Simulation summary

r²SCAN run on MnPt15Zn4 (No. 123) finished: J_s = 0.16 T, spin polarization at the Fermi level = 3 %
r²SCAN run on Zr4Co3Rh (Pm) finished: J_s = 0.012 T, spin polarization at the Fermi level = -3 %
r²SCAN run on Co2Ir6Ga (P42/mnm) finished: J_s = 0.47 T, spin polarization at the Fermi level = 3 %
r2SCAN+rVV10 run on Eu2(C4O4)2(C2O4)·4H2O (No. 14) finished: J_s = 0.35 T
r²SCAN run on Mg2MnNpO8 (Cmmm) finished: J_s = 0.18 T
r2SCAN+U run on PuHfF7 (P21) finished: J_s = 0.39 T
r²SCAN run on MnCoSi2 (No. 123) finished: J_s = 0.038 T, spin polarization at the Fermi level = 22 %
r2SCAN+U+rVV10 run on NaTl2TiI6 (No. 1) finished: J_s = 0.030 T
r²SCAN run on Li3NpV2Se6 (No. 2) finished: J_s = 0.38 T
r²SCAN run on Y2AuSn2 (C2/m) finished: J_s = 0.027 T, spin polarization at the Fermi level = -20 %
r²SCAN run on K5Cd3F12 (P-62m) finished: J_s = 0.034 T, spin polarization at the Fermi level = -100 %
r²SCAN run on LaY2Pt (No. 62) finished: J_s = 0.078 T, spin polarization at the Fermi level = 26 %
r²SCAN run on ZrNi6Ga6 (No. 71) finished: J_s = 0.068 T, spin polarization at the Fermi level = 28 %
r2SCAN+U+rVV10 run on KCoIrCl6 (C2) finished: J_s = 0.15 T
r²SCAN run on Ag3F5 (No. 12) finished: J_s = 0.098 T, spin polarization at the Fermi level = -100 %
r²SCAN run on SrLa2Co (No. 166) finished: J_s = 0.021 T, spin polarization at the Fermi level = 33 %
r2SCAN+U run on Sr2VO(AsO4)2 (No. 9) finished: J_s = 0.064 T
r2SCAN+U+rVV10 run on Mn2BrCl5 (No. 38) finished: J_s = 0.48 T, spin polarization at the Fermi level = 100 %
r²SCAN run on TiNb3Mn8 (No. 8) finished: J_s = 0.33 T, spin polarization at the Fermi level = 28 %
r²SCAN run on FeNi8Pd3 (No. 6) finished: J_s = 0.81 T, spin polarization at the Fermi level = -70 %
r²SCAN run on VNi9Cu2 (No. 123) finished: J_s = 0.31 T, spin polarization at the Fermi level = -55 %
r²SCAN run on Y2HfZn6 (No. 191) finished: J_s = 0.039 T, spin polarization at the Fermi level = -15 %
r2SCAN+rVV10 run on Y6AuTe2 (No. 189) finished: J_s = 0.036 T, spin polarization at the Fermi level = -10 %
r²SCAN run on La10Ge3Te3 (No. 189) finished: J_s = 0.073 T, spin polarization at the Fermi level = 6 %